Simulation summary

| crystal | theory | p-type Fermi-level pinning energy above the valence-band maximum [eV] | depth of the n-type pinning level below the bottom of the conduction band [eV] |
|---|---|---|---|
| enargite-type Cu₃PS₄ | the study of doping limits (r2SCAN+rVV10, against HSE06's band edges) | -1.19 | 1.09 |